First-principles data

## ScPdNi4 in F-43m, +1.5% uniaxial strain along [110]
LDA results
cell volume per atom: 12 Å³ per atom

## MnAu5 intermetallic in No. 189, under 6 GPa pressure
TM results
net magnetic moment μ: 0.7 Bohr magnetons per atom

## CaPd2AsP3 in No. 44, (001) plane strained biaxially by +2.4%
BEEF-vdW results
lowest optical-branch frequency at the BZ center (negative for an imaginary mode): 29.42 cm⁻¹

## vanadium hafnium niobium carbide VHf2NbC4 in No. 47
HSE06 results
theoretical band gap: 0.0 eV